Calculated properties

Q: What does rev-vdW-DF2 give for PF adsorbed on the Ni/Si-terminated NiSi(111) surface?
A: The closest P(ads)–Si(surf) contact is 2.35 Å, the closest P(ads)–Ni(surf) contact is 2.54 Å and the fluorine–phosphorus bond length in the adsorbate is 1.64 Å.

Q: What does rev-vdW-DF2 give for PH* on the Si-terminated RhSi(011) surface (MnP structure type, axes b < a < c)?
A: The closest P(ads)–Si(surf) contact is 2.34 Å, the closest P(ads)–Rh(surf) contact is 2.44 Å and the phosphorus–hydrogen bond length in the adsorbate is 1.44 Å.

Q: What does rev-vdW-DF2 give for P2/RuSi(110) (CsCl-type, Ru/Si-terminated)?
A: The closest P(ads)–Si(surf) contact is 2.30 Å, the closest P(ads)–Ru(surf) contact is 2.45 Å and the d(P–P) in the adsorbate is 2.45 Å.